DFT results

* Sr4GeTe5 (I4/mmm), on the lattice of Sr4SnTe5: PBEsol (remark: without LO-TO splitting) highest zone-center phonon 149 cm⁻¹
* CoSrO₆Cl (P312, trigonal): LDA+U static dielectric constant 10.2